DFT results

formula & case & method & remark & result \\
\hline
(100) slab in vacuum with 6 cation layers cleaved from bulk α-PbO2-type GeO2 (space group Pbcn) & 1 adsorbed HF per face per 25 Å² surface unit cell, indices based on a 4.3 × 5.3 × 4.8 Å unit cell & r²SCAN+rVV10 & not checked against measurements & CN_eff (cation layer 1 from the surface, two-face average) 5.2; CN_eff (cation layer 2 from the surface, two-face average) 5.9; CN_eff (cation layer 3 from the surface, two-face average) 6.0 \\
monoclinic ZrO2 & nitrogen-for-oxygen substitution (N_O), O site, CN = 3 (Zr), d_avg = 2.09 Å, M = 1 μB (q = +2), 0 μB (q = +1), metastable at q = +2 & HISS & one charge is never the lowest (negative U); such values missed their lab check & FWHM at 0 K of the luminescence from electron capture by a centre of charge +2 0.63 eV \\